{"compound": "Ni2RuAl3", "space_group": "P-3m1", "method": "DFT-r2SCAN", "remark": "doubtful: it includes the strain energy of another functional's geometry", "formation energy [eV atom⁻¹]": -0.68}
{"compound": "diindium pentatelluride (In2Te5)", "space_group": "Cmc21", "system": "2D form, 1 layer", "method": "PET-OMat-S+D3(BJ) (machine-learned potential)", "formation energy [eV atom⁻¹]": -0.08}